Calculated properties

Calculations on wurtzite SiC with GFN1-xTB (tight binding) yield an E − E(R3m) of 23.86 meV/atom.